DFT results

## antipolar orthorhombic (Pbca) Hf0.5Zr0.5O2 with S on 1.56% of the anion sites, stress-free, one quasi-random Hf16Zr16O63S cell
r²SCAN+rVV10 results
effective coordination number of S: 3.3
mean bond length of S: 2.443 Å